Q: What does r²SCAN give for intermetallic Ba2Ni17 (R-3m)?
A: The modulus of rigidity (G) is 63 GPa and the Young's modulus of elasticity is 162 GPa.

Q: What does r²SCAN give for LiNO3 (R-3c)?
A: The net magnetic moment μ is 0.0 μB/atom.